{"formula": "Sr₂Au₃Bi", "sg": "Fmmm, orthorhombic", "case": "neutral missing Au atom (VAu) (site 1 of 2), 36-atom supercell", "xc": "HSE06", "N(E) within ~0.4 eV of EF [states/eV per atom]": 0.235}
{"formula": "Mo₁₂PtGe₃", "sg": "Pmmm, orthorhombic", "case": "neutral missing Ge atom (VGe) (site 2 of 2), 32-atom supercell", "xc": "r2SCAN", "N(E) within ~0.4 eV of EF [states/eV per atom]": 0.552}
{"formula": "body-centered cubic vanadium", "case": "substitutional Lu impurity (Lu_V), 1 out of 32", "xc": "HSE06", "N(E) within ~0.4 eV of EF [states/eV per atom]": 0.982}
{"formula": "Nb₄Pd₉Pt₃", "sg": "Cm, monoclinic", "xc": "BEEF-vdW", "N(E) within ~0.4 eV of EF [states/eV per atom]": 0.593, "enthalpy of mixing ΔH_mix from the Pmmn end members NbPt₃ and NbPd₃ [meV/atom]": -24.80}
{"formula": "Fe₆IrGa", "sg": "R3̄m, rhombohedral", "case": "substitutional Hg on the Ga site (HgGa), 1 out of 4", "xc": "MS1", "N(E) within ~0.4 eV of EF [states/eV per atom]": 0.640, "DOS spin polarization near EF [%]": -16.36, "total spin magnetic moment of the cell [Bohr magnetons]": 62.94, "maximum atom-resolved spin moment [Bohr magnetons]": 2.632}
{"formula": "ZrPtSe₂Te₂", "sg": "P3̄m1, trigonal", "case": "neutral Te self-interstitial (Teᵢ), 24-atom supercell", "xc": "r2SCAN-L", "N(E) within ~0.4 eV of EF [states/eV per atom]": 0.380}
{"formula": "V₇Zn", "sg": "R3̄m, rhombohedral", "case": "substitutional Mg on the Zn site (Mg_Zn), 1 out of 4", "xc": "r2SCAN", "N(E) within ~0.4 eV of EF [states/eV per atom]": 1.167}
{"formula": "MgV2O4", "sg": "I41/amd", "case": "Hf substituting for V, 1 in 8", "xc": "r2SCAN", "N(E) within ~0.4 eV of EF [states/eV per atom]": 0.270, "DOS spin polarization near EF [%]": 44.99, "total spin magnetic moment of the cell [Bohr magnetons]": 3, "maximum atom-resolved spin moment [Bohr magnetons]": 1.730}
{"formula": "LaIrAl₆", "sg": "P4/mmm, tetragonal", "case": "substitutional Y on the La site (YLa), 1 out of 4", "xc": "PBEsol+SOC", "N(E) within ~0.4 eV of EF [states/eV per atom]": 0.332}
{"formula": "Ta₃Cu", "sg": "Pm3̄n, cubic", "case": "neutral Ta-on-Cu antisite (TaCu), 32-atom supercell", "xc": "PBEsol", "N(E) within ~0.4 eV of EF [states/eV per atom]": 0.983}
{"formula": "MnCoPd₃Ni₃", "sg": "P4mm, tetragonal", "xc": "r2SCAN", "N(E) within ~0.4 eV of EF [states/eV per atom]": 0.762, "DOS spin polarization near EF [%]": -58.29, "maximum atom-resolved spin moment [Bohr magnetons]": 3.862}
{"formula": "CaSc2Pd2", "sg": "P4/mbm", "xc": "PBEsol", "N(E) within ~0.4 eV of EF [states/eV per atom]": 0.846}
{"formula": "Ag₂HgGeS₂Te₂", "sg": "Fmm2, orthorhombic", "case": "neutral missing Ge atom (VGe), 32-atom supercell", "xc": "HSE06", "N(E) within ~0.4 eV of EF [states/eV per atom]": 0.299}
{"formula": "TiNb₃Co₇Cu", "sg": "Cm, monoclinic", "case": "neutral missing Co atom (VCo) (next to 6 Co), 36-atom supercell", "xc": "PBEsol", "N(E) within ~0.4 eV of EF [states/eV per atom]": 1.332, "DOS spin polarization near EF [%]": -5.09, "total spin magnetic moment of the cell [Bohr magnetons]": 3.796, "maximum atom-resolved spin moment [Bohr magnetons]": 0.699}
{"formula": "Nb5SiAs2", "sg": "C2/c", "case": "neutral Si vacancy, 32-atom cell", "xc": "MGGAC", "N(E) within ~0.4 eV of EF [states/eV per atom]": 0.507}
{"formula": "Ti₂Pt₂Pd", "sg": "P4/mbm, tetragonal", "xc": "LDA", "N(E) within ~0.4 eV of EF [states/eV per atom]": 0.755}